Computed values

Calculations on tetragonal Al₂BaO₆Pb [P4/mmm] (under 1.5 GPa pressure) with GGA-PBE yield a DOS within ~0.2 eV of EF of 0.489 states/eV per atom.
Calculations on trigonal C₂Hf₂NNb [P3m1] with PET-MAD-S 1.6 (machine-learned potential) yield a formation enthalpy of -1.2 eV atom⁻¹.
Calculations on orthorhombic ordered In₀.₅Ga₀.₂₅Al₀.₂₅N [Pmm2] with GGA-PBE yield a calculated Eg^dir of 0.404 eV.
With LDA, we obtain for NbMoCr2Al2C2 [P3m1] a DOS within ~0.2 eV of EF of 0.603 states/eV per atom.